Calculated properties

HSEsol gives the (11-20) face of rhombohedral KAgF6 (R-3m, rhombohedral) (3.8 Å film) a calculated band gap of 3.77 eV.

HSE06 hybrid DFT gives a thin (10-10)-oriented layer of CaBi (about 13 Å thick, with Ba for the outermost Ca) a calculated band gap of 0.00 eV.

rMS-RPBEl gives tetragonal MgZr3Ti2 (P4/mmm, tetragonal) a calculated band gap of 0.00 eV.

HSE06 hybrid DFT predicts that the (10-10) face of hexagonal Pt5Al (P-62m, hexagonal) (4.1 Å film) has a calculated band gap of 0.00 eV.

HISS predicts that hexagonal Zr3IrGa5 (P-62m, hexagonal) has a calculated band gap of 0.00 eV.

HSE06 hybrid DFT predicts that the (11-20) face of rhombohedral InAl2B2As5 (R3m, rhombohedral) (5.7 Å film) has a calculated band gap of 0.72 eV.

HSE03 predicts that monoclinic cesium tetrafluoroantimonate (C2, monoclinic) has a calculated band gap of 5.46 eV.

WC predicts that monoclinic Cd2ZnTe3 (Cc, monoclinic) has a calculated band gap of 0.77 eV.

r2SCAN+D3(BJ)-ATM predicts that rhombohedral MgTiN2 (R-3m, rhombohedral) has a calculated band gap of 0.63 eV.

HSE12 predicts that the (010) face of monoclinic Zr2Pt2Ga (C2/c, monoclinic) (11.2 Å film) has a calculated band gap of 0.00 eV.

HSE06 hybrid DFT gives the (100) face of tetragonal CaPd2PAs (I4mm, tetragonal) (6.3 Å film) a calculated band gap of 0.00 eV.

HSE12 gives the (11-20) surface of Cd3HgS2Se2 (R3m) (6.3 Å film) a calculated band gap of 2.52 eV.

In the lab, CaTl3 (Pm-3m) shows a band gap of 0 eV (a metal, no gap). HISS gives cubic CaTl3 (Pm-3m, cubic) a calculated band gap of 0.00 eV.

rVV10 gives a sheet of HfZrTiS6 (Cm) (1 layer) a calculated band gap of 0.66 eV.

HSE06 hybrid DFT predicts that a thin (10-10)-oriented layer of Y4PdZn2Al (about 7 Å thick ({211} on the underlying cubic axes), with Sn for the outermost Al) has a calculated band gap of 0.00 eV.

In experiments on bulk Ca3N2 (α, anti-bixbyite, Ia-3), the band gap is 1.55 eV. HSE06 hybrid DFT gives the (100) face of monoclinic tricalcium dinitride (C2/m, monoclinic) (12.1 Å film) a calculated band gap of 1.14 eV.